Calculated properties

Q: What does DFT-HSE06 give for the scandium-tantalum pair (ScHf–TaHf) in HfZrO4 (Pc) (polar orthorhombic phase, Hf and Zr in alternate (001) planes, charge +1, spin 1/2, about C1 symmetry, nucleus: O with 1 Sc at 2.16 Å, 1 Hf at 2.25 Å and 1 Zr at 2.27 Å, with the most spin)?
A: The oxygen-17 hyperfine interaction tensor eigenvalue closest to zero is 74.2 MHz, the ¹⁷O HFC principal value Aii (second largest in magnitude) is 75.5 MHz, the oxygen-17 hyperfine interaction tensor eigenvalue farthest from zero is -288 MHz and the core contribution to the ¹⁷O Fermi contact term is 103 MHz.

Task: estimate the DFT-HSE06 result for the niobium-strontium pair (NbZr–SrZr) in monoclinic ZrO2 (charge -2, spin 1/2, about C1 symmetry, nucleus: O with 1 Zr at 1.99 Å, 1 Nb at 2.01 Å and 1 Sr at 2.44 Å, 2.01 Å from the atom with the most spin).
Answer: oxygen-17 hyperfine interaction tensor eigenvalue closest to zero -4.10 MHz, ¹⁷O HFC principal value Aii (second largest in magnitude) 7.75 MHz, oxygen-17 hyperfine interaction tensor eigenvalue farthest from zero 9.52 MHz and core contribution to the ¹⁷O Fermi contact term 1.23 MHz

Task: estimate the DFT-HSE06 result for S on O's site next to interstitial O in alpha-quartz SiO2 (P3221) (charge -1, spin 1/2, about C1 symmetry, nucleus: O with 2 Si at 1.57 to 1.71 Å, 2.72 Å from the atom with the most spin) (remark: this charge is never the stable one).
Answer: oxygen-17 hyperfine interaction tensor eigenvalue closest to zero 2.11 MHz, ¹⁷O HFC principal value Aii (second largest in magnitude) 2.14 MHz, oxygen-17 hyperfine interaction tensor eigenvalue farthest from zero -5.23 MHz and core contribution to the ¹⁷O Fermi contact term 1.72 MHz

Q: What does DFT-HSE06 give for Ga on Al's site next to a vacancy of Al in alpha-Al2O3 (R-3c) (charge -1, spin 1, about C1 symmetry, nucleus: O with 3 Al at 1.87 to 1.99 Å, with the most spin)?
A: The oxygen-17 hyperfine interaction tensor eigenvalue closest to zero is 35.4 MHz, the ¹⁷O HFC principal value Aii (second largest in magnitude) is 35.5 MHz, the oxygen-17 hyperfine interaction tensor eigenvalue farthest from zero is -151 MHz and the core contribution to the ¹⁷O Fermi contact term is 52.1 MHz.

Q: What does DFT-HSE06 give for the calcium-germanium pair (CaY–GeY) in cubic Y2O3 (Ia-3) (charge +2, spin 1, on the Y site with 6 O at a mean 2.28 Å and the Y site with 6 O at a mean 2.28 Å, about C1 symmetry, nucleus: O with 2 Y at 2.24 to 2.29 Å and 1 Ca at 2.38 Å, with the most spin)?
A: The oxygen-17 hyperfine interaction tensor eigenvalue closest to zero is 42.3 MHz, the ¹⁷O HFC principal value Aii (second largest in magnitude) is 43.1 MHz, the oxygen-17 hyperfine interaction tensor eigenvalue farthest from zero is -146 MHz and the core contribution to the ¹⁷O Fermi contact term is 53.5 MHz.

Q: What does DFT-HSE06 give for Nb on Hf's site in monoclinic HfO2 (P21/c) (charge 0, spin 1/2, about C1 symmetry, nucleus: O with 1 Nb at 2.04 Å and 2 Hf at 2.04 to 2.14 Å, 2.04 Å from the atom with the most spin)?
A: The oxygen-17 hyperfine interaction tensor eigenvalue closest to zero is -5.54 MHz, the ¹⁷O HFC principal value Aii (second largest in magnitude) is 6.14 MHz, the oxygen-17 hyperfine interaction tensor eigenvalue farthest from zero is 6.78 MHz and the core contribution to the ¹⁷O Fermi contact term is 1.41 MHz.

Q: What does DFT-HSE06 give for the boron-fluorine pair (BSi–FO) in HfSiO4 (I41/amd) (charge -1, spin 1/2, about Cs symmetry, nucleus: O with 1 B at 1.46 Å and 2 Hf at 2.09 to 2.21 Å, 1.46 Å from the atom with the most spin, mean of 2 alike) (remark: this charge is never the stable one)?
A: The oxygen-17 hyperfine interaction tensor eigenvalue closest to zero is -22.7 MHz, the ¹⁷O HFC principal value Aii (second largest in magnitude) is -23.2 MHz, the oxygen-17 hyperfine interaction tensor eigenvalue farthest from zero is -39.2 MHz and the core contribution to the ¹⁷O Fermi contact term is 3.15 MHz.

Q: What does DFT-HSE06 give for Be on Ga's site next to Be on Ga's site in β-Ga2O3 (C2/m) (charge -1, spin 1/2, on the Ga site with 4 O at a mean 1.84 Å and the Ga site with 4 O at a mean 1.84 Å, about Cs symmetry, nucleus: O with 1 Be at 1.64 Å and 2 Ga at 1.90 to 1.93 Å, 2.7 Å from the atom with the most spin, mean of 2 alike)?
A: The oxygen-17 hyperfine interaction tensor eigenvalue closest to zero is 1.43 MHz, the ¹⁷O HFC principal value Aii (second largest in magnitude) is 1.51 MHz, the oxygen-17 hyperfine interaction tensor eigenvalue farthest from zero is -10.4 MHz and the core contribution to the ¹⁷O Fermi contact term is 3.07 MHz.

Q: What does DFT-HSE06 give for mercury on the indium site (HgIn) in bixbyite In2O3 (charge 0, spin 1/2, on the In site with 6 O at a mean 2.19 Å, about C2 symmetry, nucleus: O with 1 Hg at 2.13 Å and 3 In at 2.19 to 2.23 Å, with the most spin, mean of 2 alike)?
A: The oxygen-17 hyperfine interaction tensor eigenvalue closest to zero is -8.61 MHz, the ¹⁷O HFC principal value Aii (second largest in magnitude) is -8.95 MHz, the oxygen-17 hyperfine interaction tensor eigenvalue farthest from zero is -116 MHz and the core contribution to the ¹⁷O Fermi contact term is 31.0 MHz.

Q: What does DFT-HSE06 give for gold on the magnesium site (AuMg) in MgO (Fm-3m) (charge +2, spin 1/2, about D4h symmetry, nucleus: O with 1 Au at 2.02 Å and 5 Mg at 2.15 to 2.26 Å, 2.02 Å from the atom with the most spin, mean of 4 alike)?
A: The oxygen-17 hyperfine interaction tensor eigenvalue closest to zero is -2.64 MHz, the ¹⁷O HFC principal value Aii (second largest in magnitude) is -2.91 MHz, the oxygen-17 hyperfine interaction tensor eigenvalue farthest from zero is -18.6 MHz and the core contribution to the ¹⁷O Fermi contact term is 3.69 MHz.

Q: What does DFT-HSE06 give for the silicon-oxygen pair (Si_La–O_i) in hexagonal La2O3 (charge +2, spin 1/2, about Cs symmetry, nucleus: O with 1 O at 1.32 Å and 2 La at 2.59 Å, part of the defect and with the most spin)?
A: The oxygen-17 hyperfine interaction tensor eigenvalue closest to zero is 50.4 MHz, the ¹⁷O HFC principal value Aii (second largest in magnitude) is 53.0 MHz, the oxygen-17 hyperfine interaction tensor eigenvalue farthest from zero is -243 MHz and the core contribution to the ¹⁷O Fermi contact term is 81.9 MHz.

Task: estimate the DFT-HSE06 result for Cu on Zn's site next to Na on Zn's site in wurtzite ZnO (P63mc) (charge -1, spin 1/2, about Cs symmetry, nucleus: O with 4 Zn at 1.97 to 1.99 Å, 4.92 Å from the atom with the most spin, mean of 2 alike).
Answer: oxygen-17 hyperfine interaction tensor eigenvalue closest to zero -0.81 MHz, ¹⁷O HFC principal value Aii (second largest in magnitude) -0.82 MHz, oxygen-17 hyperfine interaction tensor eigenvalue farthest from zero -2.02 MHz and core contribution to the ¹⁷O Fermi contact term 0.24 MHz

Q: What does DFT-HSE06 give for the phosphorus-phosphorus pair (PSi–PSi) in sinoite (Si2N2O) (charge +1, spin 1/2, about C1 symmetry, nucleus: O with 1 P at 1.50 Å, 2.22 Å from the atom with the most spin) (remark: this charge is never the stable one)?
A: The oxygen-17 hyperfine interaction tensor eigenvalue closest to zero is -207 MHz, the ¹⁷O HFC principal value Aii (second largest in magnitude) is -207 MHz, the oxygen-17 hyperfine interaction tensor eigenvalue farthest from zero is -280 MHz and the core contribution to the ¹⁷O Fermi contact term is 17.0 MHz.

Q: What does DFT-HSE06 give for the lanthanum-yttrium pair (LaZr–YZr) in zircon-type ZrSiO4 (charge 0, spin 1, about C1 symmetry, nucleus: O with 1 Si at 1.65 Å and 2 Zr at 2.12 to 2.89 Å, with the most spin) (remark: the defect's images may have set the spin's place)?
A: The oxygen-17 hyperfine interaction tensor eigenvalue closest to zero is 19.7 MHz, the ¹⁷O HFC principal value Aii (second largest in magnitude) is 20.2 MHz, the oxygen-17 hyperfine interaction tensor eigenvalue farthest from zero is -122 MHz and the core contribution to the ¹⁷O Fermi contact term is 39.9 MHz.

Q: What does DFT-HSE06 give for ruthenium on the tin site (RuSn) in rutile SnO2 (charge +1, spin 3/2, about D2h symmetry, nucleus: O with 1 Ru at 1.98 Å and 2 Sn at 2.11 Å, 1.98 Å from the atom with the most spin, mean of 2 alike)?
A: The oxygen-17 hyperfine interaction tensor eigenvalue closest to zero is -0.06 MHz, the ¹⁷O HFC principal value Aii (second largest in magnitude) is 4.64 MHz, the oxygen-17 hyperfine interaction tensor eigenvalue farthest from zero is -9.75 MHz and the core contribution to the ¹⁷O Fermi contact term is 3.69 MHz.